{"compound": "elementary step SiHCl3* → SiHCl2* + Cl* on the Si-terminated (10-12) surface of TaSi2 at a preadsorbed Si coverage of 11.8 nm⁻²", "system": "in-plane cell area 1.53 nm²", "method": "harmonic transition-state theory on RPBE//rev-vdW-DF2", "log10 of the reverse rate coefficient in s⁻¹ per surface site at 300 °C, for unit coverages of the reacting species": -6.9, "reactive sticking coefficient at 300 °C (log10)": -15.4}
{"compound": "I loss from adsorbed SiH2I2 to give SiH2I* and I* on the Ni/Si termination of NiSi(111) after preadsorption of 2.6 PF3/nm²", "system": "in-plane cell area 1.16 nm²", "method": "harmonic transition-state theory on RPBE//rev-vdW-DF2", "remark": "the layer rearranges into a higher form than its reference, and a lower one may exist", "log10 of the reverse rate coefficient in s⁻¹ per surface site at 300 °C, for unit coverages of the reacting species": -1.4}
{"compound": "SiH3Cl* → SiH2Cl* + H* over Ni-terminated δ-Ni2Si(100) (axes b < a < c) in the presence of 13.4 Si per nm²", "system": "in-plane cell area 1.05 nm²", "method": "harmonic transition-state theory on RPBE//rev-vdW-DF2", "remark": "the surface itself rearranges", "log10 of the reverse rate coefficient in s⁻¹ per surface site at 300 °C, for unit coverages of the reacting species": -3.8, "reactive sticking coefficient at 300 °C (log10)": -10.4}
{"compound": "SiH2I2(a) → SiHI2(a) + H(a) on the Si-terminated (10-12) face of NbSi2", "method": "harmonic transition-state theory on optB88-vdW//rev-vdW-DF2", "remark": "the same calculation in rev-vdW-DF2 missed its lab check on barriers; the barrier may be far too high, as the top wasn't joined to the reactant; it probably has a faster way to split; no saddle, as the path falls straight to the products; further bonds break past the saddle", "log10 of the reverse rate coefficient in s⁻¹ per surface site at 300 °C, for unit coverages of the reacting species": 7.2}
{"compound": "HCHO(ad) → CH2(ad) + O(ad) on Cp/Ir(111) (Cp precoverage 1.9 × 10¹⁴ cm⁻²)", "system": "in-plane cell area 1.61 nm²", "method": "harmonic transition-state theory on optB88-vdW//rev-vdW-DF2", "remark": "the same calculation in rev-vdW-DF2 missed its lab check on clean surfaces' barriers; an adsorbed state may be short-lived; the layer has a lower arrangement that the search missed", "log10 of the reverse rate coefficient in s⁻¹ per surface site at 300 °C, for unit coverages of the reacting species": 3.4}
{"compound": "the reaction SiI3N(CH3)2* → SiI2N(CH3)2* + I* on Mo/Si-terminated tetragonal MoSi2(110)", "method": "harmonic transition-state theory on r2SCAN+rVV10//rev-vdW-DF2", "remark": "the same calculation in rev-vdW-DF2 missed its lab check on barriers; an adsorbate has partly split; only an estimate, as no saddle converged; further bonds break past the saddle", "log10 of the reverse rate coefficient in s⁻¹ per surface site at 300 °C, for unit coverages of the reacting species": 1.1}